DFT results

transition-state theory on r²SCAN+rVV10 predicts that H2 adsorbed on methylated amorphous SiO2 (a model of SiOCH), with 2.8 Si-CH3 and 1.4 OH per nm², carrying the product of O-H* + RuCp2 → O-Ru(C5H5)* + CpH (1.45 nm² cell) (remark: not checked against measurements; one patch of a glass that a learned potential made; the slab may have a lower form) has a Arrhenius activation energy of molecular desorption (250 °C) of 0.40 eV, a log10 of the prefactor of molecular desorption in s⁻¹ (250 °C) of 15.3, a log10 of the rate constant of molecular desorption in s⁻¹ (150 °C) of 10.5, a log10 of the rate constant of molecular desorption in s⁻¹ (250 °C) of 11.5, a log10 of the rate constant of molecular desorption in s⁻¹ (350 °C) of 12.1 and a log10 of the rate constant of molecular desorption in s⁻¹ (450 °C) of 12.5.
transition-state theory on rev-vdW-DF2//r²SCAN+rVV10 predicts that (3-aminopropyl)triethoxysilane adsorbed on amorphous Si3N4 with 4.3 NH2 and 4.3 NH per nm² (1.16 nm² cell) (remark: not checked against measurements; crowded by its periodic images; one patch of a glass that a learned potential made; the slab has a lower form) has a Arrhenius activation energy of molecular desorption (250 °C) of 1.13 eV, a log10 of the rate constant of molecular desorption in s⁻¹ (150 °C) of 7.2, a log10 of the rate constant of molecular desorption in s⁻¹ (250 °C) of 9.8, a log10 of the rate constant of molecular desorption in s⁻¹ (350 °C) of 11.5 and a log10 of the rate constant of molecular desorption in s⁻¹ (450 °C) of 12.8.